First-principles data

Compound, Symmetry, Case, Functional, Remark, Result, observed
monoclinic ZnTeO4, #13, at 8 GPa, HSE06, -, atomic volume 10.6 Å³ per atom, -
monoclinic Ti3TaAl4, #12, -, EAM (force field), -, atomic volume 17.4 Å³ per atom, -
tetragonal strontium aluminum niobate, #87, -, DSH+SOC, -, computed smallest direct gap 5.792 eV, -
tetragonal CaMgAu2Si, #119, -, PBEsol+D3, -, DOS within ~0.2 eV of EF 0.498 states/eV per atom, -
tetragonal Al2Te5, #87, -, r2SCAN, -, maximum phonon frequency at Γ (simulation cell) 347.9 cm⁻¹, -
A15 V3Pt, Pm-3n, +1.6% biaxial strain in the (001) plane, MS-PBEl, -, DOS within ~0.2 eV of EF 1.359 states/eV per atom; E_strain 9.412 meV atom⁻¹; mean in-plane stress (negative in compression) 6.778 GPa, -
tetragonal MgHgS2, #115, -, GW (G0W0@PBE), -, computed band gap 2.04 eV, -
K6Hg3O, C2/m, at 2 GPa, LDA, -, DOS within ~0.2 eV of EF 0.521 states/eV per atom, -
Hg2Mg4S3Se3, P3m1, -, SOGGA, doubtful, "relative permittivity εr (electronic contribution, averaged over directions) 6.484; isotropically averaged refractive index n(λ → ∞) 2.546", -
MgZn3Se2Te2, Amm2, -, PBEsol, -, computed band gap 0.99 eV, -
cubic Mo3Ir, #223, -, HSE12, -, DOS within ~0.2 eV of EF 0.689 states/eV per atom, -
Li2CdPbO4, I-42m, -, HSE06, -, computed smallest direct gap 2.086 eV, -
tetragonal AuCu2AsTe4, #121, at the lattice parameters of AgCu2AsTe4, PET-OMat-S (machine-learned potential), without LO-TO splitting, highest Γ-point phonon frequency 175 cm⁻¹, -
cubic Pd3Zn, #221, -0.75% biaxial strain parallel to (001), LDA, -, atomic volume 13.8 Å³ per atom, -
Ni2Sn3, P-3m1, -, HSE06, -, wavenumber of the lowest-lying optical phonon at the Brillouin zone centre (negative if imaginary) 70.03 cm⁻¹, -
trigonal AcCuSeO6, #149, -, PBEsol, -, electron band mass 1.26 m_0, -
Ba2LaRuO6, R-3, -, PBEsol, not the ground state, formation energy from the elements -2.46 eV/atom, -
rhombohedral YNiZn4, #160, -, HSE06, doubtful: the cell is unstable against strain in DFT, c11 102.5 GPa; c12 95.32 GPa; c13 61.35 GPa; c33 154.8 GPa; c44 -1.77 GPa, -
In3NAsSb, P3m1, -, r2SCAN, -, formation energy from the elements 0.05 eV/atom, -
monoclinic Ru3Cu2Al5, #10, -, MACE-MPA-0 (machine-learned potential), -, formation energy from the elements -0.58 eV/atom, -
monoclinic SrOF, #12, -, r2SCAN, -, "wavenumber of the lowest-lying optical phonon at the Brillouin zone centre (negative if imaginary) 91.52 cm⁻¹; relative permittivity εr (electronic contribution, averaged over directions) 2.509; isotropically averaged refractive index n(λ → ∞) 1.584", -
tetragonal CuIn3Sb2S2, #115, -, r²SCAN+SOC, -, atomic volume 27.7 Å³ per atom, -
rhombohedral NaInSe2, #166, -, PBEsol, -, formation energy from the elements -0.80 eV/atom, -
AgGaSnSe4, I-4, -, r²SCAN+D3(BJ), -, computed band gap 1.35 eV, AgGaSnSe4 (tetragonal): band gap = 1.7 eV
monoclinic TiZrSnS6, #8, -, vdW-DF2, -, directionally averaged hole effective mass (harmonic mean) 1.241 m_0, -
tetragonal CaYSe2, #123, -, PET-OMAD-S (machine-learned potential), -, incompressibility 71 GPa, -
orthorhombic HfZrCoNi, #38, -1% biaxial strain parallel to (001), r²SCAN+rVV10, -, DOS within ~0.2 eV of EF 0.758 states/eV per atom; avg. Fermi velocity vF 3.046 10⁵ m/s; E_strain 1.706 meV atom⁻¹; mean in-plane stress (negative in compression) -1.867 GPa, -
monoclinic TaW2Ti, #6, -, PBEsol, -, wavenumber of the lowest-lying optical phonon at the Brillouin zone centre (negative if imaginary) 126.5 cm⁻¹; electron-phonon interaction constant lambda 0.554; electronic mean free path ℓ at 300 K 4.968 nm, -
rhombohedral Sc2InTe, #160, -, r2SCAN, -, c-axis resistivity–mean free path product 30.88 10⁻¹⁶ Ω m², -
rhombohedral Ge2Bi2Se5, #160, -, rVV10, -, cell parameter a 4.110 angstrom; lattice constant c 51.77 angstrom; crystallographic density Dx 6.303 g/cm³; mean nearest-neighbour (NN) spacing 2.826 angstrom, -
cubic Nb2CrFe, #225, -, MACE-MPA-0 (machine-learned potential), -, wavenumber of the lowest-lying optical phonon at the Brillouin zone centre (negative if imaginary) 216.9 cm⁻¹, -
tetragonal digallium pentatelluride, #87, sheared by +3.6% between the [001] and [110] axes, r2SCAN, without LO-TO splitting, highest Γ-point phonon frequency 233 cm⁻¹, -